Al(N(CH3)2)(CH3)2 adsorbed on Mo(321) by detailed balance with unit sticking on optB88-vdW//rev-vdW-DF2 (remark: the same calculation in rev-vdW-DF2 missed its lab check on binding energies; some starts fell apart, so it may be short-lived) → log10 of the thermal desorption rate constant k_des in s⁻¹ at 200 °C -11.9, log10 of the thermal desorption rate constant k_des in s⁻¹ at 300 °C -6.5, log10 of the thermal desorption rate constant k_des in s⁻¹ at 400 °C -2.7